carbon interstitial in the subsurface region of C54-TiSi<sub>2</sub>(111) (Si-terminated), axes a < b < c, 1.5 C atoms/nm², most stable site up to 2.15 Å deep
functional: BEEF-vdW on rescaled rev-vdW-DF2 geometries
remark: the same calculation in rev-vdW-DF2 missed its lab check on pure metals; the clean surface is partly reconstructed; a host atom moved far off its site
C incorporation energy referenced to gaseous CH<sub>4</sub> minus 2 H<sub>2</sub> (negative means exothermic): 2.54 eV

P absorbed interstitially just under the Al-terminated RuAl(100) surface, 1.4 P atoms/nm², lowest-energy site 2.15–4.3 Å below the surface
functional: RPBE on rescaled rev-vdW-DF2 geometries
remark: the same calculation in rev-vdW-DF2 missed its lab check on pure metals; metastable, as a structure with a displaced host atom lies over 1 eV lower
absorption energy of P relative to PH<sub>3</sub>(g) − 3/2 H<sub>2</sub>(g) (negative = exothermic): 2.89 eV
energy relative to the P adatom: 3.94 eV

subsurface interstitial H under the Rh(100) surface, 1.7 H atoms/nm², most stable site up to 2.15 Å deep
functional: RPBE on rescaled rev-vdW-DF2 geometries
remark: the same calculation in rev-vdW-DF2 missed its lab check on pure metals
absorption energy of H relative to ½ H<sub>2</sub>(g) (negative = exothermic): 0.44 eV
energy relative to the H adatom: 0.80 eV

O absorbed interstitially just under the (111) surface of Ir, 1.7 O atoms/nm², lowest-energy site 2.15–4.3 Å below the surface
functional: RPBE on rescaled rev-vdW-DF2 geometries
remark: the same calculation in rev-vdW-DF2 missed its lab check on pure metals
oxygen absorption energy from H<sub>2</sub>O gas with release of H<sub>2</sub> gas (positive = endothermic): 4.91 eV
energy relative to the O adatom: 4.10 eV

H absorbed interstitially just under the Si-terminated NiSi<sub>2</sub>(111) surface, areal hydrogen concentration 2.0 nm⁻², lowest-energy configuration with the atom in the first 2.58 Å below the surface
functional: r2SCAN+rVV10 on rescaled rev-vdW-DF2 geometries
remark: the same calculation in rev-vdW-DF2 missed its lab check on pure metals
absorption energy of H relative to ½ H<sub>2</sub>(g) (negative = exothermic): 1.29 eV
energy relative to the H adatom: 1.72 eV

O absorbed interstitially just under the (111) surface of Al, 2.0 O atoms/nm², lowest-energy site 2.15–4.3 Å below the surface
functional: BEEF-vdW on rescaled rev-vdW-DF2 geometries
remark: the same calculation in rev-vdW-DF2 missed its lab check on pure metals
oxygen absorption energy from H<sub>2</sub>O gas with release of H<sub>2</sub> gas (positive = endothermic): -1.06 eV
energy relative to the O adatom: 0.90 eV

C absorbed interstitially just under the Si-terminated IrSi(011) surface, axes b < a < c, 1.3 C atoms/nm², most stable site 2.15 to 4.3 Å deep
functional: BEEF-vdW on rescaled rev-vdW-DF2 geometries
remark: the same calculation in rev-vdW-DF2 missed its lab check on pure metals; a whole plane shifted sideways, so it may depend on the slab's size
C incorporation energy referenced to gaseous CH<sub>4</sub> minus 2 H<sub>2</sub> (negative means exothermic): 3.61 eV
energy relative to the C adatom: 0.80 eV

O absorbed interstitially just under the (10-10) surface of Ru, areal oxygen concentration 1.4 nm⁻², lowest-energy configuration with the atom in the first 2.15 Å below the surface
functional: rev-vdW-DF2
remark: this method missed its lab check on pure metals
oxygen absorption energy from H<sub>2</sub>O gas with release of H<sub>2</sub> gas (positive = endothermic): 3.20 eV
energy relative to the O adatom: 3.68 eV

H absorbed interstitially just under the Sc-terminated ScSi(010) surface, axes c < a < b, 1.7 H atoms/nm², most stable site 2.15 to 4.3 Å deep
functional: RPBE on rescaled rev-vdW-DF2 geometries
remark: the same calculation in rev-vdW-DF2 missed its lab check on pure metals
absorption energy of H relative to ½ H<sub>2</sub>(g) (negative = exothermic): 0.01 eV
energy relative to the H adatom: 0.24 eV

subsurface interstitial O under the ferromagnetic Co(0001) surface, 2.1 O atoms/nm², lowest-energy site 2.15–4.3 Å below the surface
functional: BEEF-vdW on rescaled rev-vdW-DF2 geometries
remark: the same calculation in rev-vdW-DF2 missed its lab check on pure metals
oxygen absorption energy from H<sub>2</sub>O gas with release of H<sub>2</sub> gas (positive = endothermic): 2.43 eV
energy relative to the O adatom: 2.61 eV

subsurface interstitial H under the ferromagnetic Ni(111) surface, areal hydrogen concentration 2.1 nm⁻², lowest-energy configuration with the atom in the first 2.15 Å below the surface
functional: RPBE on rescaled rev-vdW-DF2 geometries
remark: the same calculation in rev-vdW-DF2 missed its lab check on pure metals
absorption energy of H relative to ½ H<sub>2</sub>(g) (negative = exothermic): 0.26 eV
energy relative to the H adatom: 0.64 eV

B absorbed interstitially just under the Si-terminated CoSi<sub>2</sub>(111) surface, 2.0 B atoms/nm², lowest-energy site 2.58–5.16 Å below the surface
functional: BEEF-vdW on rescaled rev-vdW-DF2 geometries
remark: the same calculation in rev-vdW-DF2 missed its lab check on pure metals; the thin clean slab is slightly more stable with its upper planes slid
absorption energy of B relative to BH<sub>3</sub>(g) − 3/2 H<sub>2</sub>(g) (negative = exothermic): 1.08 eV
energy relative to the B adatom: 1.03 eV

subsurface interstitial H under the Ru/Si-terminated CsCl-type RuSi(110) surface, 1.4 H atoms/nm², lowest-energy site 2.15–4.3 Å below the surface
functional: rev-vdW-DF2
remark: this method missed its lab check on pure metals
absorption energy of H relative to ½ H<sub>2</sub>(g) (negative = exothermic): 1.40 eV
energy relative to the H adatom: 1.64 eV

F absorbed interstitially just under the (111) surface of Cu, areal fluorine concentration 2.0 nm⁻², lowest-energy configuration with the atom in the first 2.15 Å below the surface
functional: rev-vdW-DF2
remark: this method missed its lab check on pure metals
absorption energy E<sub>abs</sub> of F referenced to HF(g) − 1/2 H<sub>2</sub>(g) (negative when exothermic): 2.36 eV
energy relative to the F adatom: 2.65 eV

H absorbed interstitially just under the Si-terminated PtSi(011) surface, axes b < a < c, 1.3 H atoms/nm², most stable site up to 2.37 Å deep
functional: rev-vdW-DF2
remark: this method missed its lab check on pure metals; a host atom moved far off its site
absorption energy of H relative to ½ H<sub>2</sub>(g) (negative = exothermic): 0.92 eV

Si incorporated interstitially just under the mixed Al–Sc termination of Al<sub>3</sub>Sc(111), areal silicon concentration 1.1 nm⁻², lowest-energy configuration with the atom in the first 2.15 Å below the surface
functional: rev-vdW-DF2
remark: this method missed its lab check on pure metals; metastable, as a structure with a displaced host atom lies lower
absorption energy (Si taken from solid Si, negative if exothermic): 0.55 eV
energy relative to the Si adatom: 0.79 eV

C incorporated interstitially just under the mixed Al–Rh termination of RhAl(110), areal carbon concentration 1.3 nm⁻², lowest-energy configuration with the atom in the first 2.15 Å below the surface
functional: r2SCAN+rVV10 on rescaled rev-vdW-DF2 geometries
remark: the same calculation in rev-vdW-DF2 missed its lab check on pure metals
C incorporation energy referenced to gaseous CH<sub>4</sub> minus 2 H<sub>2</sub> (negative means exothermic): 4.21 eV
energy relative to the C adatom: 1.00 eV

subsurface interstitial F under the Al/Ir-terminated IrAl(110) surface, 2.0 F atoms/nm², most stable site up to 2.15 Å deep
functional: r2SCAN+rVV10 on rescaled rev-vdW-DF2 geometries
remark: the same calculation in rev-vdW-DF2 missed its lab check on pure metals; a whole plane shifted sideways, so it may depend on the slab's size
absorption energy E<sub>abs</sub> of F referenced to HF(g) − 1/2 H<sub>2</sub>(g) (negative when exothermic): 4.09 eV

F incorporated interstitially just under the mixed Ni–Si termination of NiSi(111), axes b < a < c, 1.3 F atoms/nm², most stable site 2.15 to 4.3 Å deep
functional: rev-vdW-DF2
remark: this method missed its lab check on pure metals; a host atom moved far off its site
absorption energy E<sub>abs</sub> of F referenced to HF(g) − 1/2 H<sub>2</sub>(g) (negative when exothermic): 2.45 eV
energy relative to the F adatom: 4.26 eV

H absorbed interstitially just under the (110) surface of Mo, 1.8 H atoms/nm², lowest-energy site 2.15–4.3 Å below the surface
functional: rev-vdW-DF2
remark: this method missed its lab check on pure metals
absorption energy of H relative to ½ H<sub>2</sub>(g) (negative = exothermic): 0.62 eV
energy relative to the H adatom: 1.33 eV

subsurface interstitial Cl under the Al-terminated θ-CuAl2(001) surface, 1.4 Cl atoms/nm², most stable site 2.15 to 4.3 Å deep
functional: RPBE on rescaled rev-vdW-DF2 geometries
remark: the same calculation in rev-vdW-DF2 missed its lab check on pure metals; metastable, as a structure with a displaced host atom lies lower
absorption energy E<sub>abs</sub> of Cl referenced to HCl(g) − 1/2 H<sub>2</sub>(g) (negative when exothermic): 2.73 eV
energy relative to the Cl adatom: 4.02 eV

subsurface interstitial H under the Nb(110) surface, 1.6 H atoms/nm², most stable site 2.15 to 4.3 Å deep
functional: rev-vdW-DF2
remark: this method missed its lab check on pure metals
absorption energy of H relative to ½ H<sub>2</sub>(g) (negative = exothermic): -0.42 eV
energy relative to the H adatom: 0.49 eV

subsurface interstitial O under the Al/Ni-terminated NiAl(110) surface, 1.4 O atoms/nm², most stable site up to 2.15 Å deep
functional: BEEF-vdW on rescaled rev-vdW-DF2 geometries
remark: the same calculation in rev-vdW-DF2 missed its lab check on pure metals
oxygen absorption energy from H<sub>2</sub>O gas with release of H<sub>2</sub> gas (positive = endothermic): 1.53 eV
energy relative to the O adatom: 2.29 eV

B incorporated interstitially just under the mixed Co–Si termination of CoSi(100), areal boron concentration 1.3 nm⁻², lowest-energy configuration with the atom in the first 2.15 Å below the surface
functional: r2SCAN+rVV10 on rescaled rev-vdW-DF2 geometries
remark: the same calculation in rev-vdW-DF2 missed its lab check on pure metals; the slab may have a lower magnetic state; the clean slab may be magnetic; a host atom moved far off its site; metastable, as a structure with a displaced host atom lies lower
absorption energy of B relative to BH<sub>3</sub>(g) − 3/2 H<sub>2</sub>(g) (negative = exothermic): 0.68 eV